Calculated properties

LiRh2As (Fm-3m), at 12 GPa | PET-OMat-S (machine-learned potential) | minimum optical phonon frequency ω_min at the Γ point (imaginary modes negative): 200.9 cm-1
Pd1 S4 Ti1 (No. 10) | rVV10 | minimum optical phonon frequency ω_min at the Γ point (imaginary modes negative): -142.2 cm-1
Al1 Sb1, -2.4% axial strain in the [110] direction | DFT (r2SCAN) | minimum optical phonon frequency ω_min at the Γ point (imaginary modes negative): 315.0 cm-1 | ε_∞ (isotropic average): 10.16; vs lab value: unstrained Al1 Sb1 (zincblende, F-43m): electronic permittivity 10.24 (from refractive index)
Bi1 Sb1 Te3, two-dimensional crystal, +2% in-plane biaxial strain | DFT (PBEsol) | minimum optical phonon frequency ω_min at the Γ point (imaginary modes negative): 41.23 cm-1
Ca2TiReO6 (Fm-3m) | MACE-MPA-0 (machine-learned potential) | minimum optical phonon frequency ω_min at the Γ point (imaginary modes negative): -191.7 cm-1
Ag1 O4 Sr2 Tl1 (No. 123) | MACE-MPA-0 (machine-learned potential) | minimum optical phonon frequency ω_min at the Γ point (imaginary modes negative): -120.0 cm-1
Pt1 Se4 Sn1, two-dimensional crystal, uniaxially strained in-plane by +2.4%, normal to a shortest lattice vector, remaining dimensions unchanged | PET-OMAD-S+D3(BJ) (machine-learned potential) | minimum optical phonon frequency ω_min at the Γ point (imaginary modes negative): 73.94 cm-1
ordered Ge0.25Si0.75 (No. 115), -1.5% biaxial strain parallel to (100) | Tersoff (force field) | minimum optical phonon frequency ω_min at the Γ point (imaginary modes negative): 206.1 cm-1
I1 Tl1, two-dimensional crystal, +0.5% in-plane biaxial strain | DFT (r2SCAN) | minimum optical phonon frequency ω_min at the Γ point (imaginary modes negative): 20.36 cm-1
N3 Ti2 Zr1 (No. 139), -1% biaxial strain parallel to (001) | PET-MAD-S 1.6 (machine-learned potential) | minimum optical phonon frequency ω_min at the Γ point (imaginary modes negative): 161.2 cm-1
Se2 Ta1 Te2 Zr1 (No. 10) | DFT (PBEsol) | minimum optical phonon frequency ω_min at the Γ point (imaginary modes negative): 81.88 cm-1
Bi2 Te3, two-dimensional crystal, -0.5% in-plane biaxial strain | DFT (PBEsol) | minimum optical phonon frequency ω_min at the Γ point (imaginary modes negative): 37.40 cm-1
Ag2 O2 Pd1 (No. 71), at 4 gigapascals | DFT (r2SCAN) | minimum optical phonon frequency ω_min at the Γ point (imaginary modes negative): 36.63 cm-1
C6 Pb1 Si5 (No. 157) | GFN1-xTB (tight binding) | minimum optical phonon frequency ω_min at the Γ point (imaginary modes negative): 140.2 cm-1
NiSi2 (Fm-3m), +2.4% uniaxial strain along [001] | DFT (PBE) | minimum optical phonon frequency ω_min at the Γ point (imaginary modes negative): 289.4 cm-1
Al4 S2 Se1 Te1 (No. 156) | SevenNet-0+D3(BJ) (machine-learned potential) | minimum optical phonon frequency ω_min at the Γ point (imaginary modes negative): 22.96 cm-1